{"formula": "amorphous Ga-Zn oxide (Ga:Zn = 2:1)", "case": "O atom (bonded to 2 Ga and 1 Zn; 3.84 Å from the defect) at interstitial H (charge -1; as H on metal; nearest metals Ga at 1.5 Å, Ga at 2.5 Å, Ga at 2.8 Å, Ga at 3.0 Å and Ga at 3.1 Å)", "xc": "HSE06 on r²SCAN geometries", "remark": "such values missed their lab check; a learned potential made the glass; usually not the lowest form at this charge", "quadrupole coupling C_Q of ¹⁷O [MHz]": 5.84}
{"formula": "otherwise clean Ge(111)-2×2 with adatoms", "case": "reaction H* + H* → H2(g) (recombinative desorption) at an adatom and the nearest rest atom (Ge-H and Sn-H), 1.66 nm² cell", "xc": "HSE06-D3(BJ)//r²SCAN+rVV10", "remark": "not checked against measurements", "reaction energy (to the separated products) [eV]": 0.25, "reaction energy (to the adsorbed products, before desorption) [eV]": 0.20, "desorption energy of the gaseous product [eV]": 0.05}
{"formula": "HfO2(-111) (monoclinic, chlorinated surface, 9.2 Cl/nm²)", "case": "ligand transfer Cl* + SiI(CH3)3 → I* + SiCl(CH3)3, which hands I to a top Hf atom (originally bonded to 4 O and 3 Cl), 1.31 nm² surface cell", "xc": "HSE06-D3(BJ)//r²SCAN+rVV10", "remark": "r2SCAN+rVV10 missed its lab check on barriers; a lower path may exist; includes a rearrangement after desorption; includes the strain of a crowded layer", "overall barrier (largest rise from any state to a later one, desorption included) [eV]": 2.10}
{"formula": "InGaAs2", "case": "PKA on the Ga sublattice, CuAu-type ordered zinc blende, 4-fold As coordination, 144-atom cell, T = 0 K, PKA direction [-0.75 1 0.93] at 65° to the closest bond, passing 2.0 Å from the In atom 3.6 Å ahead, one MD run, PKA energy 8.29 eV", "xc": "r²SCAN molecular dynamics", "distance of the struck atom from its site (at 5.19 fs) [Å]": 0.25, "distance of the struck atom from its site (at 7.56 fs) [Å]": 0.36, "distance of the struck atom from its site (at 12.4 fs) [Å]": 0.58, "distance of the struck atom from its site (at 17.38 fs) [Å]": 0.81, "distance of the struck atom from its site (at 27.81 fs) [Å]": 1.25, "distance of the struck atom from its site (at 39.04 fs) [Å]": 1.70}
{"formula": "IrSi", "sg": "Pnma", "case": "K migration by the vacancy mechanism, on Si's site, paired with a vacancy of Si, axes b < a < c", "xc": "PBEsol on r²SCAN geometries", "remark": "the same calculation in r2SCAN missed its lab check; the whole cell distorts, so it may depend on the cell's size; may not be converged with the cell's size; an upper bound", "activation energy of diffusion at a fixed vacancy concentration [eV]": 0.39}
{"formula": "W(CO)6 adsorbed on Si(110), with one H on each top Si atom", "case": "coverage 0.80 per nm², intact", "xc": "ωB97M-V//r²SCAN+rVV10", "remark": "not checked against measurements", "adsorption energy (negative if bound) [eV]": -0.40}
{"formula": "F_O in amorphous In-Ga-Zn-O (In:Ga:Zn = 3:2:1)", "case": "site-averaged", "xc": "HISS", "remark": "a learned potential made the glass; not checked against measurements; a lower hop is often missed; one hop doesn't show how mobile it is", "lowest single-hop barrier (charge +1, F moves to another place) [eV]": 1.55}
{"formula": "Mo3Si", "sg": "No. 223", "case": "vacancy-mediated Rh diffusion, substitutional on the Mo site, paired with V_Mo", "xc": "r2SCAN", "remark": "this method missed its lab check; an upper bound", "activation energy of diffusion at a fixed vacancy concentration [eV]": 2.21}
{"formula": "zincblende SiGe", "case": "Sb–P defect pair (SbSi–PGe), an ordered alloy, charge +1, spin 1/2, about C3v symmetry, nucleus: Si with 4 Ge at 2.39 to 2.40 Å, 9.64 Å from the atom with the most spin, mean of 3 alike", "xc": "PBEsol on HSE06 geometries", "remark": "rough, as it's sensitive to the k-mesh; the isotropic part lacks core polarization", "isotropic ²⁹Si hyperfine coupling a [MHz]": -20.5, "axial ²⁹Si hyperfine coupling b (A∥ = a + 2b) [MHz]": -0.24}
{"formula": "pristine (0001) facet of hexagonal-phase La2O3", "case": "N atom (bonded to 2 C and Si, and to La of the surface) of intact adsorbed SiMe3(NMe2), surface coverage 0.83 nm⁻²", "xc": "r²SCAN on r²SCAN+rVV10 geometries", "Bader charge of N (ground state) [e]": -1.49}
{"formula": "a-In-Ga-O (cation ratio In:Ga = 1:1)", "case": "Ga atom (bonded to 4 O; 3.45 Å from the defect) at an O vacancy (charge +2; the missing O was bonded to 1 In and 2 Ga; nearest metals In at 2.4 Å, Ga at 2.9 Å, In at 3.3 Å, Ga at 3.4 Å and Ga at 3.5 Å)", "xc": "LAK on r²SCAN geometries", "remark": "such values missed their lab check; a learned potential made the glass; includes a lasting rearrangement of the glass", "quadrupole coupling C_Q of ⁷¹Ga [MHz]": 11.2}
{"formula": "amorphous oxide with a metal composition of In:Ga:Zn = 1:3:2", "case": "In atom (with a share of the trapped electrons; neighbours O at 2.15, 2.16 and 2.35 Å; nearest metal Ga at 2.74 Å; 1.79 Å from the defect) at an O vacancy (charge 0; the missing O was bonded to 1 In and 2 Ga; nearest metals Ga at 1.8 Å, In at 1.8 Å, Ga at 2.8 Å, Ga at 3.3 Å and Zn at 3.3 Å)", "xc": "r2SCAN", "remark": "a learned potential made the glass", "gain of s electrons in the atom's sphere (relative to the same atom without the defect)": 0.23}
{"formula": "gaseous IrF3(NH2)", "case": "name: amidotrifluoroiridium", "xc": "G0W0@ωB97X-D3(BJ)//ωB97X-D3(BJ)", "remark": "not checked against measurements", "binding energy of occupied level 25 (counted from the highest, with levels of like energy grouped) [eV]": 27.9, "binding energy of occupied level 26 (counted from the highest, with levels of like energy grouped) [eV]": 28.7, "binding energy of occupied level 27 (counted from the highest, with levels of like energy grouped) [eV]": 35.3, "binding energy of occupied level 28 (counted from the highest, with levels of like energy grouped) [eV]": 36.3, "binding energy of occupied level 29 (counted from the highest, with levels of like energy grouped) [eV]": 37.0}
{"formula": "initially bare 4H-SiC(11-20), after adsorbing 7.5 S per nm²", "case": "removal of one surface atom as SiS(g), 1.07 nm² cell", "xc": "rev-vdW-DF2//r²SCAN+rVV10", "remark": "not checked against measurements; an upper bound", "removal energy (at the easiest site found, with any ligands taken from the surface) [eV]": 5.49}
{"formula": "interstitial O near the interface of amorphous HfO2 on amorphous InGa3Zn2O8", "case": "0.7 Å into the amorphous HfO2 from interface 1, bonded to 1 O at charge +2, bonded to 2 Hf + 2 Zn at charge -2", "xc": "TASK", "remark": "one site in one model; a metastable level in HSE06; the glass itself may hold the carrier; includes a wider rearrangement of the stack; the same calculation in HSE06 missed its lab check", "transition level above valence band of amorphous InGa3Zn2O8 (-1/-2) [eV]": 0.68}
{"formula": "amorphous oxide with a metal composition of In:Ga:Zn = 4:1:1", "case": "O atom (neighbours Zn at 2.02 Å (which has 4 O), In at 2.16 Å (5 O), In at 2.16 Å (6 O), In at 2.39 Å (7 O)), quenched, defect-free, sample ID 6, 1 eV broadening applied, energy calibrant: measured ZnO peak", "xc": "LAK with a full core hole on r²SCAN geometries", "remark": "not checked against measurements; a learned potential made the glass", "peak cross-section of the O K-edge absorption (1st of 2 peaks) [Mb]": 1.01, "peak cross-section of the O K-edge absorption (2nd of 2 peaks) [Mb]": 0.92}